[RPBE] substitutional P on Ir sites at the IrAl(110)/TaN(0001) interface (WC-type TaN, Ta-terminated), 1.14 nm² of interface per solute atom, surface cell ratio 9:16, relative rotation 5.9°, residual TaN strain -0.4% / -4.2% (remark: not checked against measurements; an idealized interface, with no sites tried inside the TaN): segregation energy at the most stable site, relative to a substitutional site in bulk IrAl (negative = favorable segregation) = -1.88 eV
[r2SCAN meta-GGA] Σ5 (310)[001] symmetric tilt coincidence-site-lattice boundary in CsCl-type IrAl with Zn occupying the Ir site, Ir substitutional site, 1.3 Å off the boundary plane, 1 solute/0.85 nm² (remark: not checked against measurements): segregation energy relative to a substitutional site in bulk IrAl (negative = favorable segregation) = -1.08 eV